Computed values

* GaAs/In0.25Al0.125Ga0.625As heterostructure, (001) orientation, at the in-plane lattice constant of GaAs: HSE06 with spin–orbit coupling CBO (In0.25Al0.125Ga0.625As − GaAs) -0.109 eV, VBO (GaAs − In0.25Al0.125Ga0.625As) -0.0397 eV, calculated E_g(GaAs) 1.30 eV, calculated E_g(In0.25Al0.125Ga0.625As) 1.16 eV
* β-Al0.75In0.25GaO3/β-Al1.5In0.25Ga0.25O3 heterostructure, (001) orientation, at the in-plane lattice constant of β-Ga2O3: a dielectric-dependent hybrid with spin–orbit coupling (remark: this method failed a lab check: barrier for holes) VBO (β-Al0.75In0.25GaO3 − β-Al1.5In0.25Ga0.25O3) 0.289 eV